Computed values

Ni1 Si3 Ti2 V2 (space group Pm) / PBE / density of states within about 0.2 eV of the Fermi level: 0.735 states/eV per atom
Na3LiO2 (space group Pn-3m) / r2SCAN+rVV10 / mean electron mass: 0.41 electron masses
Co2 Cu1 Ni2 (space group R-3m), +3% biaxial strain in the (0001) plane, other dimensions held / PBEsol / calculated band gap: 0.00 eV
Mo3 P1 (space group I-42m), -0.75% uniaxial strain along [001] / PBE (remark: doubtful: it includes the strain energy of another functional's geometry) / energy relative to the unstrained cell: 3.331 meV/atom